compound, symmetry, system, method, remark, result
rhombohedral La₃Zr₅N₈, R3̄m, -, r2SCAN, -, shear modulus G 121 GPa; modulus of elasticity 302 GPa
ErMgAu, P-62m, (11-21) surface, the study of adsorption in HSE06 (starting from r²SCAN's structures), -, hybrid-DFT (HSE06) adsorption energy for *H -0.95 eV
rhombohedral LiCo₄O₈, R3̄m, (0001) face, r2SCAN, -, ionisation energy 5.79 eV
Ba2ZnSi2O7, C2/c, -, r²SCAN+rVV10, -, shear modulus G 36 GPa; modulus of elasticity 96 GPa
monoclinic RhSnS, P2₁/c, -, G₀W₀@r²SCAN (with r²SCAN's spin-orbit coupling added), -, minimum vertical band gap from one-shot GW with spin-orbit coupling 0.81 eV; theoretical G0W0+SOC direct–fundamental gap difference 0.23 eV
tetragonal LiIr₄Al₃, I4/mmm, -, r2SCAN, -, ρ 13.67 g/cm^3; decomposition energy (negative if stable) 13 meV/atom; atomisation energy per atom 5.99 eV per atom; density of states at the Fermi energy 0.23 per eV per atom
In7GaTe4Se16, I-4, -, r²SCAN+rVV10, -, magnetization M 0.00 μB/atom
orthorhombic Y₂Ir, Pnma, -, r2SCAN, -, magnetization M 0.00 μB/atom
rock-salt LuS, -, "temperature: 1800, phases: crystal", r2SCAN, -, "V_cryst (AIMD, 1800 K) 20.94 Å³/atom"
orthorhombic LiScSiO₄, Pnma, neutral oxygen vacancy defect (Vac_{O}), r2SCAN, -, ΔM_tot per vacancy 0.00 μB
monoclinic Ba₇Ti₆O₁₉, C2/m, -, r2SCAN, -, mean atomic volume 14.4 Å³/atom
monoclinic Ge₅Te₆, C2, -, r2SCAN, -, ΔEf 0.00 eV per atom
monoclinic Pb₄(CO₃)Cl₆·H₂O, P2₁/m, (012) face, r²SCAN+rVV10, -, ionization energy (IE) calculated with a semilocal XC functional 6.53 eV; semi-local DFT electron affinity (EA) 2.60 eV
rhombohedral BiMgO₃, R3, -, HSE06, -, HSE06 Fermi surface complexity factor for electrons 1; minimum eigenvalue of the electron effective mass tensor at the HSE06 level 0.81 m_0; HSE06 conduction-band effective mass in the heavy-mass direction 1.30 m_0; minimum same-k energy spacing from the lowest conduction band to the next near the conduction band minimum in HSE06 2.21 eV; assured n-type complexity factor calculated with the HSE06 hybrid functional 1; assured electron DOS mass mde calculated with the HSE06 hybrid functional 1.08 m_0
CoNb4S8, P63/mmc, -, r2SCAN, -, ΔEf -1.21 eV per atom
monoclinic Zn₂As₂O₇, C2/m, (110) face, r2SCAN, "on (110), next to O and Zn", r2SCAN H₂* dissociation barrier 0.85 eV; r²SCAN barrier height Eb for dissociative chemisorption of gaseous H₂ 0.729 eV; final-state energy for H₂ dissociation onto adjacent sites (r2SCAN) 0.54 eV; energy of the H₂ dissociation transition state with the r2SCAN functional 0.73 eV